Sc5Te6Se2 in C2/m by r²SCAN+rVV10 → E_f -1.45 eV atom⁻¹
La3Sc2Hf5N10 in C2/m, no spin by DFT (r2SCAN) → E_f -1.84 eV atom⁻¹
Tl2Ce2O7 in Fd-3m by DFT (r2SCAN) → E_f -2.02 eV atom⁻¹
Ru2TaSb in I4/mmm by DFT-PBEsol → E_f -0.18 eV atom⁻¹
La12CoNi9Ir2Al12 in Pm by r²SCAN+rVV10 → E_f -0.54 eV atom⁻¹
Sr5Nb2O10 in P21 by r²SCAN+rVV10 → E_f -3.17 eV atom⁻¹
wurtzite InSb in P63mc by r²SCAN+rVV10 → E_f -0.19 eV atom⁻¹; vs expt.: InSb (ZnS type, F-43m): formation enthalpy = -30.7 kJ/mol, or -0.159 eV/atom (298 K)
Ba2Pd2Zn in Immm by DFT (r2SCAN) → E_f -0.52 eV atom⁻¹
CsTa14Nb4W16S4 in P4/mmm by DFT (r2SCAN) → E_f -0.32 eV atom⁻¹
KCuPtS3 in P-31m by DFT (r2SCAN) → E_f -0.70 eV atom⁻¹
GeSb2Te5 in Pnma by r²SCAN+rVV10 → E_f -0.02 eV atom⁻¹
In2VO4(AsO4) in Pmma by DFT (r2SCAN) → E_f -1.93 eV atom⁻¹
MgV2F12 in R-3 by r²SCAN+U+rVV10 → E_f -3.02 eV atom⁻¹
LiAlC in P6_3mc by DFT (r2SCAN) → E_f -0.06 eV atom⁻¹
CdBeS2 in Pna2_1 by r²SCAN+rVV10 → E_f -0.99 eV atom⁻¹
Y2ON in I41/amd by r²SCAN+rVV10 → E_f -2.66 eV atom⁻¹
Ni3Cu2 in C2/m by DFT (r2SCAN) → E_f 0.03 eV atom⁻¹
CsTi2As2O in I4/mcm by DFT (r2SCAN) → E_f -1.56 eV atom⁻¹
IrB6O12 in R-3 by r²SCAN+rVV10 → E_f -2.06 eV atom⁻¹
Co3IrSi8 in Pm-3m by DFT (r2SCAN) → E_f -0.42 eV atom⁻¹
Ca8Hf3GeO16 in P2_1/m by HSEsol → E_f -3.23 eV atom⁻¹
MgRhIn2 in Fm-3m by r²SCAN+rVV10 → E_f -0.26 eV atom⁻¹
Y8O10(O2)F2 in C2/m by DFT (r2SCAN) → E_f -3.75 eV atom⁻¹
NaSr4GdAg6(AsO4)6 in P1 by DFT (r2SCAN) → E_f -1.77 eV atom⁻¹
PbBiMn2AlO8 in Cm by r²SCAN+rVV10 → E_f -2.06 eV atom⁻¹
Sr3PtBi2 in Pnma by r²SCAN+rVV10 → E_f -1.02 eV atom⁻¹
sodium hexafluoroniobate in R-3 by DFT (r2SCAN) → E_f -3.36 eV atom⁻¹
Ni12GaTe20Cl3 in P-3m1 by vdW-DF-cx → E_f -0.32 eV atom⁻¹
Cd4SnGe3N8 in P1 by DFT (r2SCAN) → E_f -0.04 eV atom⁻¹
Ni22Ge7Se4 in Amm2 by r²SCAN+rVV10 → E_f -0.24 eV atom⁻¹
cadmium(II) iodide in P4_2/nmc by r²SCAN+D4 → E_f -0.71 eV atom⁻¹; vs expt.: CdI2 (phase not stated): formation enthalpy = -48.8 kcal/mol (298 K)
Cs3In2B4N4 in P3m1 by r²SCAN+rVV10 → E_f -0.90 eV atom⁻¹